Calculated properties

r²SCAN predicts that oxygen-deficient antipolar Pbca ZrO2 with cation fractions of 6.25% La and 6.25% Sc compensated by vacancies at 3.12% of the oxygen positions (stress-free, one quasi-random Zr28La2Sc2O62 cell) (remark: not checked against measurements) has a shortest edge of the pseudocubic cell of 5.064 Å, a middle edge of the pseudocubic cell of 5.149 Å and a longest edge of the pseudocubic cell of 5.287 Å.
r2SCAN+rVV10 predicts that barium- and tantalum-codoped Hf0.5Zr0.5O2, space group Pbcn (No. 60), cation-site fractions 6.25% Ba and 12.5% Ta (stress-free, one quasi-random Hf13Zr13Ta4Ba2O64 cell) (remark: not checked against measurements) has a shortest edge of the pseudocubic cell of 4.963 Å, a middle edge of the pseudocubic cell of 5.236 Å and a longest edge of the pseudocubic cell of 5.662 Å.
GGA-PBEsol gives orthorhombic antipolar HfO2 (space group No. 61, Pbca) containing scandium on 6.25% of its cation sites and charge-balancing oxygen vacancies on 1.56% of its O sites (clamped to the polar phase's (111) plane at -1% biaxial strain, in its own lowest orientation, one quasi-random Hf30Sc2O63 cell) (remark: not checked against measurements) a shortest edge of the pseudocubic cell of 4.982 Å, a middle edge of the pseudocubic cell of 5.037 Å and a longest edge of the pseudocubic cell of 5.203 Å.
LDA gives Hf0.5Zr0.5O2 + 3.12 at.% Y + 3.12 at.% P (cation basis), orthorhombic Pbca, antipolar (stress-free, one quasi-random Hf15Zr15YPO64 cell) (remark: not checked against measurements) a shortest edge of the pseudocubic cell of 4.973 Å, a middle edge of the pseudocubic cell of 5.040 Å and a longest edge of the pseudocubic cell of 5.211 Å.
LDA gives antipolar orthorhombic (Pbca) Hf0.5Zr0.5O2 with La on 12.5% of the cation sites and W on 6.25% of the cation sites (stress-free, one quasi-random Hf13Zr13La4W2O64 cell) (remark: not checked against measurements) a shortest edge of the pseudocubic cell of 5.048 Å, a middle edge of the pseudocubic cell of 5.089 Å and a longest edge of the pseudocubic cell of 5.246 Å.
LDA gives orthorhombic antipolar Hf0.25Zr0.75O2 (space group No. 61, Pbca) containing barium on 6.25% of its cation sites and charge-balancing oxygen vacancies on 3.12% of its O sites (stress-free, one quasi-random Zr23Hf7Ba2O62 cell) (remark: not checked against measurements) a shortest edge of the pseudocubic cell of 4.971 Å, a middle edge of the pseudocubic cell of 5.084 Å and a longest edge of the pseudocubic cell of 5.245 Å.
r2SCAN+rVV10 gives polar Pca2₁ ZrO2 containing La on 6.25% of cation sites together with compensating O-site vacancies on 1.56% of O sites (clamped to the polar phase's (001) plane at +2% biaxial strain, in its own lowest orientation, one quasi-random Zr30La2O63 cell) (remark: not checked against measurements) a shortest edge of the pseudocubic cell of 5.032 Å, a middle edge of the pseudocubic cell of 5.188 Å and a longest edge of the pseudocubic cell of 5.406 Å.
r²SCAN predicts that polar Pca2₁ Hf0.5Zr0.5O2 containing Ba on 3.12% of cation sites together with compensating O-site vacancies on 1.56% of O sites (clamped to the polar phase's (001) plane at 0% biaxial strain, in its own lowest orientation, one quasi-random Zr16Hf15BaO63 cell) (remark: not checked against measurements) has a shortest edge of the pseudocubic cell of 5.054 Å, a middle edge of the pseudocubic cell of 5.106 Å and a longest edge of the pseudocubic cell of 5.288 Å.
LDA gives polar orthorhombic (Pca21) Hf0.5Zr0.5O2 with Sr on 3.12% of the cation sites and compensating vacancies on 1.56% of the O sites (clamped to the polar phase's (001) plane at 0% biaxial strain, in its own lowest orientation, one quasi-random Zr16Hf15SrO63 cell) (remark: not checked against measurements) a shortest edge of the pseudocubic cell of 5.003 Å, a middle edge of the pseudocubic cell of 5.038 Å and a longest edge of the pseudocubic cell of 5.207 Å.
r2SCAN+rVV10 predicts that antipolar orthorhombic (Pbca) HfO2 with In on 6.25% of the cation sites and compensating vacancies on 1.56% of the O sites (clamped to the polar phase's (111) plane at +2% biaxial strain, in its own lowest orientation, one quasi-random Hf30In2O63 cell) (remark: not checked against measurements) has a shortest edge of the pseudocubic cell of 5.061 Å, a middle edge of the pseudocubic cell of 5.084 Å and a longest edge of the pseudocubic cell of 5.267 Å.
r2SCAN+rVV10 predicts that orthorhombic antipolar HfO2 (space group No. 61, Pbca) containing barium on 6.25% of its cation sites and charge-balancing oxygen vacancies on 3.12% of its O sites (clamped to the polar phase's (111) plane at 0% biaxial strain, in its own lowest orientation, one quasi-random Hf30Ba2O62 cell) (remark: not checked against measurements) has a shortest edge of the pseudocubic cell of 4.991 Å, a middle edge of the pseudocubic cell of 5.115 Å and a longest edge of the pseudocubic cell of 5.276 Å.
LDA gives HfO2:Sn (Pca2₁, Sn on 6.25% of cation sites) (clamped to the polar phase's (001) plane at 0% biaxial strain, in its own lowest orientation, one quasi-random Hf30Sn2O64 cell) (remark: not checked against measurements) a shortest edge of the pseudocubic cell of 4.977 Å, a middle edge of the pseudocubic cell of 5.001 Å and a longest edge of the pseudocubic cell of 5.186 Å.
r2SCAN+rVV10 predicts that m-ZrO2 (space group P21/c) with Al substituting 12.5% of the cations, 3.12% of the O sites vacant for charge compensation and the dopants clustered on adjacent sites (stress-free, Zr28Al4O62 cell) (remark: not checked against measurements) has a shortest edge of the pseudocubic cell of 5.108 Å, a middle edge of the pseudocubic cell of 5.144 Å and a longest edge of the pseudocubic cell of 5.289 Å.
GGA-PBEsol gives antipolar orthorhombic (Pbca) ZrO2 with Ho on 12.5% of the cation sites and compensating vacancies on 3.12% of the O sites (stress-free, one quasi-random Zr28Ho4O62 cell) (remark: not checked against measurements) a shortest edge of the pseudocubic cell of 5.071 Å, a middle edge of the pseudocubic cell of 5.131 Å and a longest edge of the pseudocubic cell of 5.260 Å.
GGA-PBEsol predicts that (Y, P) co-doped monoclinic Hf0.5Zr0.5O2 (P21/c) with 6.25% Y and 6.25% P on the cation sites (stress-free, one quasi-random Hf14Zr14Y2P2O64 cell) (remark: not checked against measurements) has a shortest edge of the pseudocubic cell of 5.164 Å, a middle edge of the pseudocubic cell of 5.169 Å and a longest edge of the pseudocubic cell of 5.358 Å.
r2SCAN+rVV10 predicts that Hf0.25Zr0.75O2 with the monoclinic P21/c structure, Mg acceptors on 3.12% of the cation sublattice, O-site vacancies (1.56%) providing charge compensation (stress-free, one quasi-random Zr24Hf7MgO63 cell) (remark: not checked against measurements) has a shortest edge of the pseudocubic cell of 5.128 Å, a middle edge of the pseudocubic cell of 5.206 Å and a longest edge of the pseudocubic cell of 5.291 Å.
r²SCAN gives Y-doped orthorhombic Pbcn HfO2 with 6.25% of cation sites doped and charge-compensating O vacancies on 1.56% of O sites (clamped to the polar phase's (001) plane at -3% biaxial strain, in its own lowest orientation, one quasi-random Hf30Y2O63 cell) (remark: not checked against measurements) a shortest edge of the pseudocubic cell of 4.894 Å, a middle edge of the pseudocubic cell of 5.103 Å and a longest edge of the pseudocubic cell of 5.803 Å.
r2SCAN+rVV10 predicts that Nd-doped tetragonal (P42/nmc) ZrO2 with Nd on 6.25% of cation sites and compensating vacancies on 1.56% of O sites (clamped to the polar phase's (111) plane at -2% biaxial strain, in its own lowest orientation, one quasi-random Zr30Nd2O63 cell) (remark: not checked against measurements) has a shortest edge of the pseudocubic cell of 5.090 Å, a middle edge of the pseudocubic cell of 5.121 Å and a longest edge of the pseudocubic cell of 5.183 Å.
LDA gives antipolar orthorhombic (Pbca) Hf0.5Zr0.5O2 (clamped to the polar phase's (101) plane at +3% biaxial strain, in its own lowest orientation, one quasi-random Hf16Zr16O64 cell) (remark: not checked against measurements) a shortest edge of the pseudocubic cell of 5.060 Å, a middle edge of the pseudocubic cell of 5.101 Å and a longest edge of the pseudocubic cell of 5.147 Å.
r2SCAN+rVV10 predicts that antipolar orthorhombic (Pbca) ZrO2 with Al on 6.25% of the cation sites and Ta on 6.25% of the cation sites (clamped to the polar phase's (001) plane at -2% biaxial strain, in its own lowest orientation, one quasi-random Zr28Al2Ta2O64 cell) (remark: not checked against measurements) has a shortest edge of the pseudocubic cell of 4.919 Å, a middle edge of the pseudocubic cell of 5.167 Å and a longest edge of the pseudocubic cell of 5.226 Å.
GGA-PBEsol gives tetragonal (P42/nmc) Hf0.5Zr0.5O2 with S on 1.56% of the anion sites (stress-free, one quasi-random Hf16Zr16O63S cell) (remark: not checked against measurements; the tetragonal cell has distorted in this method) a shortest edge of the pseudocubic cell of 5.090 Å, a middle edge of the pseudocubic cell of 5.099 Å and a longest edge of the pseudocubic cell of 5.230 Å.
LDA gives non-polar orthorhombic (Pbcn) HfO2 with Si on 3.12% of the cation sites and Sn on 3.12% of the cation sites (stress-free, one quasi-random Hf30SiSnO64 cell) (remark: not checked against measurements) a shortest edge of the pseudocubic cell of 4.868 Å, a middle edge of the pseudocubic cell of 5.115 Å and a longest edge of the pseudocubic cell of 5.599 Å.
GGA-PBEsol gives (Sc, P) co-doped monoclinic Hf0.5Zr0.5O2 (P21/c) with 6.25% Sc and 6.25% P on the cation sites (stress-free, one quasi-random Hf14Zr14Sc2P2O64 cell) (remark: not checked against measurements) a shortest edge of the pseudocubic cell of 5.132 Å, a middle edge of the pseudocubic cell of 5.156 Å and a longest edge of the pseudocubic cell of 5.327 Å.
LDA gives polar Pca2₁ HfO2 containing Mg on 3.12% of cation sites together with compensating O-site vacancies on 1.56% of O sites (clamped to the polar phase's (001) plane at +2% biaxial strain, in its own lowest orientation, one quasi-random Hf31MgO63 cell) (remark: not checked against measurements) a shortest edge of the pseudocubic cell of 4.915 Å, a middle edge of the pseudocubic cell of 5.075 Å and a longest edge of the pseudocubic cell of 5.277 Å.
GGA-PBEsol predicts that orthorhombic antipolar ZrO2 (space group No. 61, Pbca) containing gallium on 6.25% of its cation sites and charge-balancing oxygen vacancies on 1.56% of its O sites (clamped to the polar phase's (001) plane at 0% biaxial strain, in its own lowest orientation, one quasi-random Zr30Ga2O63 cell) (remark: not checked against measurements) has a shortest edge of the pseudocubic cell of 5.016 Å, a middle edge of the pseudocubic cell of 5.041 Å and a longest edge of the pseudocubic cell of 5.247 Å.
GGA-PBEsol predicts that antipolar orthorhombic (Pbca) HfO2 with Gd on 6.25% of the cation sites and compensating vacancies on 1.56% of the O sites (clamped to the polar phase's (001) plane at -3% biaxial strain, in its own lowest orientation, one quasi-random Hf30Gd2O63 cell) (remark: not checked against measurements) has a shortest edge of the pseudocubic cell of 4.885 Å, a middle edge of the pseudocubic cell of 5.090 Å and a longest edge of the pseudocubic cell of 5.291 Å.
r²SCAN predicts that HfO2 + 6.25 at.% Ba + 12.5 at.% Nb (cation basis), orthorhombic Pbca, antipolar (stress-free, one quasi-random Hf26Nb4Ba2O64 cell) (remark: not checked against measurements) has a shortest edge of the pseudocubic cell of 5.041 Å, a middle edge of the pseudocubic cell of 5.103 Å and a longest edge of the pseudocubic cell of 5.266 Å.
LDA gives Pca2₁ ZrO2 (clamped to the polar phase's (101) plane at +1% biaxial strain, in its own lowest orientation) (remark: not checked against measurements) a shortest edge of the pseudocubic cell of 5.027 Å, a middle edge of the pseudocubic cell of 5.066 Å and a longest edge of the pseudocubic cell of 5.229 Å.
GGA-PBEsol gives orthorhombic antipolar ZrO2 (space group No. 61, Pbca) containing praseodymium on 18.8% of its cation sites and charge-balancing oxygen vacancies on 4.69% of its O sites (stress-free, one quasi-random Zr26Pr6O61 cell) (remark: not checked against measurements) a shortest edge of the pseudocubic cell of 5.154 Å, a middle edge of the pseudocubic cell of 5.173 Å and a longest edge of the pseudocubic cell of 5.264 Å.
GGA-PBEsol gives non-polar orthorhombic (Pbcn) HfO2 with uncompensated vacancies on 1.56% of the O sites (clamped to the polar phase's (001) plane at 0% biaxial strain, in its own lowest orientation, Hf32O63 cell) (remark: not checked against measurements) a shortest edge of the pseudocubic cell of 5.017 Å, a middle edge of the pseudocubic cell of 5.227 Å and a longest edge of the pseudocubic cell of 5.606 Å.
GGA-PBEsol predicts that Sc-doped tetragonal (P42/nmc) HfO2 with Sc on 12.5% of cation sites and compensating vacancies on 3.12% of O sites (clamped to the polar phase's (001) plane at 0% biaxial strain, in its own lowest orientation, one quasi-random Hf28Sc4O62 cell) (remark: not checked against measurements; the tetragonal cell is distorted, and is tetragonal only on average) has a shortest edge of the pseudocubic cell of 5.027 Å, a middle edge of the pseudocubic cell of 5.057 Å and a longest edge of the pseudocubic cell of 5.202 Å.
r²SCAN gives monoclinic (P21/c) ZrO2 with Sr on 3.12% of the cation sites, compensating vacancies on 1.56% of the O sites and uncompensated vacancies on 3.12% of the O sites (stress-free, one quasi-random Zr31SrO61 cell) (remark: not checked against measurements) a shortest edge of the pseudocubic cell of 5.153 Å, a middle edge of the pseudocubic cell of 5.237 Å and a longest edge of the pseudocubic cell of 5.319 Å.